compound, space group, system, theory, remark, phonon contribution to the basal-plane electrical resistivity at room temperature [uOhm cm], c-axis electron-phonon resistivity at room temperature [uOhm cm], λ_e-ph, electronic mean free path ℓ at room temperature [nm]
hexagonal MoN₄Ti₃, P6̄m2, at the lattice parameters of W₃MoN₄, r²SCAN, -, 65.17, 74.11, 0.534, 2.820
V2WRh, P4/mmm, on the lattice of Ti2WRh, r²SCAN, doubtful, 125.8, 179.3, 2.062, 0.963